The reaction Be (adatom) + In (top layer) → Be (top layer) + In (adatom) (incorporation of an adatom) on clean InAs (110) (lateral cell area of 1.57 nm²) was studied in r2SCAN+rVV10, where its Bader charge of the Be adatom equals 1.39 e and its top-layer Be Bader charge equals 1.58 e.
Within r2SCAN meta-GGA, Be on the Al site in ordered In$_{0.25}$Al$_{0.75}$P in P-43m (alloy with ordered site occupancies) is found to have a Bader charge on Be for defect charge state q = 0 of 1.61 e and a Bader charge on Be for defect charge state q = -1 of 1.61 e.